First-principles data

- Pt9Cu2Ag (space group P4/mmm): DFT-r2SCAN average Bader charge of Pt -0.15 e, average Bader charge of Cu 0.51 e, average Bader charge of Ag 0.34 e